First-principles data

At the HSE06 on r²SCAN geometries level, a Zn atom (bonded to 4 O; 2.67 Å from the defect) at interstitial H (charge +1; as a hydroxyl; nearest metals In at 2.5 Å, Zn at 2.5 Å, Zn at 2.7 Å, Zn at 2.7 Å and In at 2.7 Å) in a-InGaZnO4 (cooling rate 270 K/ps) (remark: such values missed their lab check; a learned potential made the glass) shows a ⁶⁷Zn quadrupolar coupling constant C_Q of 26.0 MHz.